## Ba2Sr3In5Sn (P-6m2), neutral In_Sr defect (5-fold site), 33-atom cell, from the pure elements
hybrid DFT (HSE06) results
remark: doubtful: it includes the strain energy of another functional's geometry
formation energy: 1.35 eV

## HgZn5S3Se3 (Pm), neutral Se vacancy (site 2 of 3), 24-atom cell, from the pure elements
DFT (r2SCAN) results
formation energy: 3.99 eV

## TaW4Mo3 (Pmmm), neutral V_W defect (next to 4 Mo and 4 Ta), 32-atom cell, from the pure elements
DFT (r2SCAN) results
formation energy: 3.43 eV

## Pt6PdNi8 (C2/m), neutral Ni_Pt defect (site 1 of 2), 30-atom cell, from the pure elements
PET-OMat-S (machine-learned potential) results
formation energy: 0.24 eV

## Pt5S5Se3Te2 (P3m1), neutral Pt_Se defect (site 2 of 3), 45-atom cell, from the pure elements
SCAN+rVV10 results
remark: doubtful: it includes the strain energy of another functional's geometry
formation energy: 1.10 eV

## Zr3N (R-3c), neutral V_N defect, 32-atom cell, N-rich
hybrid DFT (HSE06) results
remark: doubtful: it includes the strain energy of another functional's geometry
formation energy: 3.90 eV

## In2Al2N3As (Pm), neutral Al_In defect (site 2 of 4), 32-atom cell, from the pure elements
BLYP results
remark: doubtful: it includes the strain energy of another functional's geometry
formation energy: -3.08 eV

## Zr6CoSn2 (P-62m), neutral Co_Zr defect (14-fold site), 27-atom cell, from the pure elements
DFT-PBEsol results
formation energy: 1.61 eV

## CaNi4Al8 (C2/m), neutral V_Al defect (10-fold site), 26-atom cell, from the pure elements
DFT (LDA) results
remark: doubtful: it includes the strain energy of another functional's geometry
formation energy: 2.35 eV

## Hf5Cu3 (P4/mmm), neutral Cu vacancy (13-fold site), 32-atom cell, Hf-rich
DFT (r2SCAN) results
formation energy: 1.06 eV

## Li2MgGeTe4 (I-4), neutral V_Li defect (site 2 of 2), 32-atom cell, from the pure elements
MACE-MPA-0 (machine-learned potential) results
formation energy: 2.22 eV

## Sn5Ge7 (P2), neutral V_Ge defect (site 2 of 4), 24-atom cell, Sn-rich
PET-OMAD-S (machine-learned potential) results
formation energy: 1.43 eV

## Na2YAgI6 (R3), neutral Na_i defect, 30-atom cell, from the pure elements
SevenNet-l3i5 (machine-learned potential) results
formation energy: -1.08 eV

## Li5AlS4 (P2_1/m), neutral Al_i defect, 40-atom cell, from the pure elements
DFT (r2SCAN) results
formation energy: 4.88 eV

## braggite (PdPt3S4), neutral V_Pt defect (site 1 of 2), 32-atom cell, from the pure elements
optB88-vdW results
formation energy: 1.76 eV

## BaMo6Te8 (R-3), neutral V_Te defect (4-fold site), 30-atom cell, from the pure elements
r²SCAN+SOC results
remark: doubtful: it includes the strain energy of another functional's geometry
formation energy: 2.82 eV

## Na2LaBiTe4 (P2/m), neutral Bi interstitial, 32-atom cell, from the pure elements
DFT (r2SCAN) results
formation energy: 2.37 eV

## SrIrRhO6 (P312), neutral V_O defect, 27-atom cell, from the pure elements
SevenNet-0 (machine-learned potential) results
formation energy: 1.69 eV

## HfSiC2 (Pmc2_1), neutral V_Si defect, 32-atom cell, from the pure elements
DFT-PBEsol results
formation energy: 4.32 eV

## Pd6AgBi (P4/mmm), neutral Ag_Bi defect, 32-atom cell, from the pure elements
hybrid DFT (HSE06) results
remark: doubtful: it includes the strain energy of another functional's geometry
formation energy: 1.88 eV

## beta-RbCO2, neutral V_C defect, 32-atom cell, from the pure elements
DFT (r2SCAN) results
formation energy: 3.43 eV

## Ga5Al2Sb7 (P1), neutral V_Sb defect (site 1 of 4), 28-atom cell, from the pure elements
DFT (LDA) results
remark: doubtful: it includes the strain energy of another functional's geometry
formation energy: 3.57 eV

## Sr5Ga5Bi (P-6m2), neutral Sr vacancy (5-fold site), 33-atom cell, from the pure elements
hybrid DFT (HSE06) results
remark: doubtful: it includes the strain energy of another functional's geometry
formation energy: 1.50 eV

## CaLa2In (P4/mmm), neutral Ca vacancy, 32-atom cell, from the pure elements
PET-OMAD-S (machine-learned potential) results
formation energy: 0.88 eV

## Ba3Mg4Au4 (Immm), neutral V_Au defect (next to 3 Ba and 6 Mg), 33-atom cell, from the pure elements
r²SCAN+SOC results
remark: doubtful: it includes the strain energy of another functional's geometry
formation energy: 2.17 eV

## In4Se3S (R3m), neutral In-on-Se antisite (site 1 of 3), 32-atom cell, from the pure elements
MACE-MPA-0 (machine-learned potential) results
remark: doubtful: it includes the strain energy of another functional's geometry
formation energy: 2.08 eV

## SrCaTi2O6 (I-42m), neutral Sr_Ca defect, 40-atom cell, from the pure elements
DFT (LDA) results
remark: doubtful: it includes the strain energy of another functional's geometry
formation energy: -0.33 eV

## Hf2Pt2InBi (I-42d), neutral Bi_Hf defect, 24-atom cell, from the pure elements
SevenNet-l3i5+D3(BJ) (machine-learned potential) results
formation energy: 2.47 eV

## In7GaP6As2 (Pm), neutral In_As defect (next to 4 In), 32-atom cell, from the pure elements
hybrid DFT (HSE06) results
remark: doubtful: it includes the strain energy of another functional's geometry
formation energy: 2.74 eV

## Na2AgP (Cmcm), neutral H_i defect, 32-atom cell, from the pure elements
r²SCAN+D4 results
formation energy: 0.89 eV

## CoPt9Cu2 (P4/mmm), neutral V_Pt defect (site 3 of 4), 48-atom cell, from the pure elements
SevenNet-l3i5 (machine-learned potential) results
formation energy: 1.09 eV

## HfMnIr2 (Pmmm), neutral V_Hf defect, 32-atom cell, from the pure elements
DFT-PBEsol results
formation energy: 4.77 eV